First-principles data

* monoclinic Ti$_3$ZrSi$_2$Ge$_2$ (space group No. 6): DFT-PBEsol density of states within about 0.2 eV of the Fermi level 0.369 states/eV per atom
* orthorhombic tungsten chromium oxide WCr$_3$O$_{12}$ (space group No. 25), fixed WRe$_3$O$_{12}$ cell: DFT-r2SCAN net moment 0.00 μB/atom
* GeMo3C3Sn (space group P3m1), at 5 GPa: DFT-PBE density of states within about 0.2 eV of the Fermi level 0.531 states/eV per atom
* cubic BaBrI (space group No. 216): DFT-r2SCAN volume 43.9 Å³/atom
* trigonal cadmium mercury zinc sulfide CdHgZn$_2$S$_4$ (space group No. 156), P3m1-type order, 10% pairs of dissimilar atoms: DFT-r2SCAN volume 22.5 Å³/atom
* rhombohedral Cs$_2$HF (space group No. 166), uniaxially strained by +2.4% along [0001], zero transverse strain: HSE06@PBE theoretical band gap 4.09 eV
* rhombohedral lanthanum bismuth iron oxide LaBiFe$_2$O$_6$ (space group No. 146): RPBE largest spin moment on one atom 3.731 μB
* rhombohedral ordered Cd$_{0.5}$Zn$_{0.5}$O (space group No. 160), (0001) biaxial strain, ε = +1%: DFT-PBE (remark: without LO-TO splitting) top optical phonon 506 cm-1
* tetragonal ordered Ta$_{0.5}$Nb$_{0.5}$Ru (space group No. 123), (001) biaxial strain, ε = +0.8%: optB88-vdW density of states within about 0.2 eV of the Fermi level 0.939 states/eV per atom, mean Fermi velocity 3.631 10⁵ m/s, mean in-plane stress, positive in tension 2.518 GPa
* orthorhombic ordered Sn$_{0.5}$Si$_{0.5}$O$_2$ (space group No. 65), (001) biaxial strain, ε = +0.75%: HSE06@PBE theoretical smallest direct gap 3.539 eV
* Cr2SiO4 (space group Fddd), +1.5% uniaxial strain along [001]: DFT-PBE net moment 0.00 μB/atom
* CaCo2O4 (space group Fd-3m): MS2 theoretical band gap 2.25 eV
* Zn6SeTe5 (space group P-3m1): DFT-PBE density of states within about 0.4 eV of the Fermi level 0.346 states/eV per atom
* rhombohedral lanthanum cobalt nickel selenide La$_2$CoNiSe$_6$ (space group No. 148): DFT-PBE net moment 0.09 μB/atom
* tetragonal lithium iron cobalt phosphide Li$_2$FeCoP$_2$ (space group No. 115), +1% biaxial (001) strain at constant perpendicular cell length: DFT-PBEsol theoretical band gap 0.00 eV
* monoclinic ordered Ge$_{0.25}$Si$_{0.75}$O$_2$ (space group No. 10), under uniaxial strain of +2% in the [100] direction: PET-MAD-S 1.6 (machine-learned potential) volume 8.2 Å³/atom